reaction MoH2(EtCp)2* → MoH2(cyclo[C(CH2CH2)CHCHCHCH])(EtCp)* + H* on Mo(110) precovered with 9.1 NH per nm², lateral cell area: 1.75 nm² by r2SCAN+rVV10//rev-vdW-DF2 (remark: the same calculation in rev-vdW-DF2 missed its lab check on clean surfaces' barriers; the layer rearranges into a higher form than its reference, and a lower one may exist; an adsorbate's ring lies on the surface, and has nearly left its metal; the layer has a lower arrangement that the search missed; the program warned about an electronic state) → activation barrier relative to the adsorbed reactant 1.16 eV
O-elimination step cyclo[C(CH₃)(O)CHCHCHCH]* → (MeCp)* + O* on a Rh(100) slab by rev-vdW-DF2 (remark: this method missed its lab check) → activation barrier relative to the adsorbed reactant 0.68 eV
cyclo[C(CHCH₃)CHCHCHCH](ads) → cyclo[C(CHCH₂)CHCHCHCH](ads) + H(ads) over Al-terminated NiAl (100) by RPBE//rev-vdW-DF2 (remark: the barrier may be too low, as DFT didn't follow the whole path) → activation barrier relative to the adsorbed reactant 0.95 eV, apparent activation barrier, referenced to the gas-phase reactant -1.00 eV
splitting of HCOOH* into HCO* and OH* on the (211) face of iridium with preadsorbed fluorine at 12.8 × 10¹⁴ cm⁻², lateral cell area: 1.09 nm² by r2SCAN+rVV10//rev-vdW-DF2 (remark: the same calculation in rev-vdW-DF2 missed its lab check on clean surfaces' barriers; the barrier may be too high, as the path starts above the reactants' lowest state; the layer rearranges into a higher form than its reference, and a lower one may exist) → activation barrier relative to the adsorbed reactant 1.49 eV, apparent activation barrier, referenced to the gas-phase reactant 0.13 eV, ΔΔE_TS (covered − clean, each vs. gas phase) 1.01 eV
the reaction SiH3I* → SiH3* + I* on Co/Si-terminated CoSi2(110) by r2SCAN+rVV10//rev-vdW-DF2 (remark: the same calculation in rev-vdW-DF2 missed its lab check; it probably has a faster way to split) → activation barrier relative to the adsorbed reactant 0.10 eV, apparent activation barrier, referenced to the gas-phase reactant -1.62 eV
CH₃CH₂OH(ads) → CH₂CH₂OH(ads) + H(ads) on Ru(0001) at a CH₂CHCHCH₂ precoverage of 2.0 nm⁻², lateral cell area: 1.02 nm² by optB88-vdW//rev-vdW-DF2 (remark: the same calculation in rev-vdW-DF2 missed its lab check on clean surfaces' barriers) → activation barrier relative to the adsorbed reactant 0.89 eV, reverse barrier referenced to the products adsorbed separately 0.90 eV